{"compound": "gas-phase ion-pair formation e⁻ + AsH2(OMe) → AsH(OMe)⁺ + H⁻ + e⁻", "method": "CCSD(T)//ωB97X-D3(BJ)", "remark": "not checked against measurements", "thermochemical threshold energy at 0 K [eV]": 10.15}
{"compound": "the gas-phase dissociative electron attachment e⁻ + GeMeBr3 → GeBr3 + CH3⁻", "method": "PBE0-D3(BJ)//ωB97X-D3(BJ)", "remark": "not checked against measurements", "thermochemical threshold energy at 0 K [eV]": 3.14}
{"compound": "F atom elimination from CF₃SO₃H upon gas-phase electron capture to leave the CF₂SO₂OH⁻ anion", "system": "parent molecule: trifluoromethanesulfonic acid", "method": "CCSD(T)//ωB97X-D3(BJ)", "remark": "not checked against measurements", "thermochemical threshold energy at 0 K [eV]": 2.65}
{"compound": "gas-phase dissociative electron attachment e⁻ + Al(iPr)Cl2 → AlCl2 + iPr⁻", "method": "r²SCAN-D4//ωB97X-D3(BJ)", "remark": "not checked against measurements", "thermochemical threshold energy at 0 K [eV]": 3.20}
{"compound": "the gas-phase ion-pair formation e⁻ + HfH2F → HfHF⁺ + H⁻ + e⁻", "method": "r²SCAN-D4//ωB97X-D3(BJ)", "remark": "not checked against measurements; a structure keeps a stray imaginary mode", "thermochemical threshold energy at 0 K [eV]": 9.69}
{"compound": "gas-phase electron-impact dissociative ionization e + As(SH)₂ → As(SH)⁺ + SH + 2e", "method": "CCSD(T)//ωB97X-D3(BJ)", "remark": "not checked against measurements", "thermochemical threshold energy at 0 K [eV]": 10.64}
{"compound": "gas-phase electron-impact dissociative ionization TiH + e⁻ → H⁺ + Ti + 2e⁻", "method": "PBE0-D3(BJ)//ωB97X-D3(BJ)", "remark": "not checked against measurements; a ground state's spin is unsure", "thermochemical threshold energy at 0 K [eV]": 16.19}
{"compound": "gas-phase dissociative electron attachment e⁻ + Ir(acac)(CO) → Ir(CO) + acac⁻", "system": "acac: acetylacetonato", "method": "r²SCAN-D4//ωB97X-D3(BJ)", "remark": "not checked against measurements", "thermochemical threshold energy at 0 K [eV]": 1.02}
{"compound": "the gas-phase dissociative ionization e⁻ + dmap → (CH3)2NCH2C(O)CH3 + H⁺ + 2 e⁻", "system": "parent molecule: 1-dimethylamino-2-propoxyl radical", "method": "B2GP-PLYP-D3(BJ)//ωB97X-D3(BJ)", "remark": "not checked against measurements", "thermochemical threshold energy at 0 K [eV]": 14.04}
{"compound": "gas-phase DEA reaction SiBr₃I + e⁻ → SiBr₂I + Br⁻", "method": "PBE0-D3(BJ)//ωB97X-D3(BJ)", "remark": "not checked against measurements", "thermochemical threshold energy at 0 K [eV]": 0.36}
{"compound": "the gas-phase dissociative electron attachment e⁻ + GaH2(NHtBu) → GaH2⁻ + NHtBu", "method": "PBE0-D3(BJ)//ωB97X-D3(BJ)", "remark": "not checked against measurements", "thermochemical threshold energy at 0 K [eV]": 2.47}
{"compound": "gas-phase dissociative ionization e⁻ + n-C5H12 → nPr⁺ (rearranged) + C2H5 + 2 e⁻", "system": "parent molecule: pentane", "method": "r²SCAN-D4//ωB97X-D3(BJ)", "thermochemical threshold energy at 0 K [eV]": 10.55}
{"compound": "ion-pair dissociation channel e⁻ + Si₂Br₆ → SiBr₃⁻ + SiBr₃⁺ + e⁻ (gas phase)", "system": "parent molecule: hexabromodisilane", "method": "PBE0-D3(BJ)//ωB97X-D3(BJ)", "remark": "not checked against measurements", "thermochemical threshold energy at 0 K [eV]": 7.73}
{"compound": "gas-phase dissociative electron attachment e⁻ + SiCl3(OPh) → SiCl3 + OPh⁻", "method": "PBE0-D3(BJ)//ωB97X-D3(BJ)", "remark": "not checked against measurements", "thermochemical threshold energy at 0 K [eV]": 1.79}
{"compound": "the gas-phase ion-pair formation e⁻ + SiH3(OtBu) → SiH2(OtBu)⁺ + H⁻ + e⁻", "method": "PBE0-D3(BJ)//ωB97X-D3(BJ)", "remark": "not checked against measurements", "thermochemical threshold energy at 0 K [eV]": 9.86}
{"compound": "gas-phase dissociative electron attachment e⁻ + MgMe2 → MgMe⁻ + CH3", "method": "B2GP-PLYP-D3(BJ)//ωB97X-D3(BJ)", "remark": "not checked against measurements", "thermochemical threshold energy at 0 K [eV]": 1.85}
{"compound": "gas-phase dissociative ionization e⁻ + i-C3F7CN → i-C3F7⁺ + CN + 2 e⁻", "system": "parent molecule: heptafluoroisobutyronitrile", "method": "r²SCAN-D4//ωB97X-D3(BJ)", "thermochemical threshold energy at 0 K [eV]": 14.48}
{"compound": "gas-phase dissociative ionization e⁻ + BH3(NMe3) → BH2(NMe3)⁺ + H + 2 e⁻", "method": "ωB97M-V//ωB97X-D3(BJ)", "remark": "not checked against measurements", "thermochemical threshold energy at 0 K [eV]": 9.44}
{"compound": "gas-phase dissociative ionization e⁻ + SiMe3(tBu) → SiMe2(tBu) + CH3⁺ + 2 e⁻", "method": "PBE0-D3(BJ)//ωB97X-D3(BJ)", "remark": "not checked against measurements", "thermochemical threshold energy at 0 K [eV]": 13.77}
{"compound": "gas-phase DEA reaction IrH(PF₃)₃ + e⁻ → Ir(PF₃)₃ + H⁻", "method": "PBE0-D3(BJ)//ωB97X-D3(BJ)", "remark": "not checked against measurements", "thermochemical threshold energy at 0 K [eV]": 2.82}
{"compound": "gas-phase dissociative ionization e⁻ + AlMe2(OH2) → AlMe2 + H2O⁺ + 2 e⁻", "method": "B2GP-PLYP-D3(BJ)//ωB97X-D3(BJ)", "remark": "not checked against measurements", "thermochemical threshold energy at 0 K [eV]": 12.96}
{"compound": "gas-phase dissociative ionization e⁻ + WCp2 → WCp + Cp⁺ + 2 e⁻", "method": "r²SCAN-D4//ωB97X-D3(BJ)", "remark": "not checked against measurements; a ground state's spin is unsure; a structure keeps a stray imaginary mode", "thermochemical threshold energy at 0 K [eV]": 13.90}
{"compound": "the gas-phase ion-pair formation e⁻ + TiCl3(OCH2CF3) → TiCl3⁻ + OCH2CF3⁺ (rearranged) + e⁻", "method": "PBE0-D3(BJ)//ωB97X-D3(BJ)", "remark": "not checked against measurements", "thermochemical threshold energy at 0 K [eV]": 9.76}
{"compound": "gas-phase ion-pair formation e⁻ + Mo(PMe3) → Mo⁻ + PMe3⁺ + e⁻", "method": "PBE0-D3(BJ)//ωB97X-D3(BJ)", "remark": "not checked against measurements; a ground state's spin is unsure", "thermochemical threshold energy at 0 K [eV]": 7.73}